Within r2SCAN+rVV10, Nb3SBrCl6 (P3m1) is found to have a hole effective mass in the ab plane of 7.5 m0 and a m_h* along c of 8.9 m0.
Within r²SCAN, AgZrO(AsO4) (C2/c) is found to have a hole effective mass at 8° from [101] of 6.1 m0, a hole effective mass at 12° from [10−1] of 8.6 m0 and a hole effective mass along b of 37 m0.
AlBiCaO4 (Cmcm) was studied in r²SCAN, where its m_h* along c equals 0.35 m0, its hole effective mass along b equals 1.5 m0 and its hole effective mass along the a axis equals 5.8 m0.
Within r2SCAN+rVV10, TeO2 (P-1) is found to have a hole mass 5° off the ab-plane normal of 1.6 m0, a m_h* (7° from b) of 2.9 m0 and a valence-band hole effective mass at an angle of 14° to a of 7.6 m0.
NaCaSiO3(OH) (P21) was studied in r²SCAN, where its hole effective mass at 5° from [101] equals 3.8 m0, its hole effective mass at 4° from [10−1] equals 6.0 m0 and its hole effective mass along b equals 17 m0.
Ce2H4S (R-3m) was studied in r²SCAN, where its hole effective mass in the ab plane equals 7.7 m0 and its m_h* along c equals 20 m0.
Within r2SCAN+rVV10, TcLiKCl6 (P-31c) is found to have a hole effective mass in the ab plane of 8.4 m0 and a m_h* along c of 49 m0.
Within r²SCAN, MgAcIO6 (P312) is found to have a hole effective mass in the ab plane of 5.2 m0 and a m_h* along c of 4.4 m0.